anti-K2NiF4-type As2Ca4O was studied in r2SCANh, of the electrons alone, at long wavelengths, where its birefringence Δn equals 0.077 and its index of refraction equals 2.564.

Within r2SCAN+U, of the electrons alone, at long wavelengths, Lu3CuO6 (P-1) is found to have a birefringence Δn of 0.613 and an index of refraction of 2.464.

Within HSE06, of the electrons alone, at long wavelengths, triclinic Bi7LaO24Ti6 (P1) is found to have a birefringence Δn of 0.064 and an index of refraction of 2.350.

orthorhombic indium monosulfide was studied in HSEsol, of the electrons alone, at long wavelengths, where its birefringence Δn equals 0.391 and its index of refraction equals 2.808.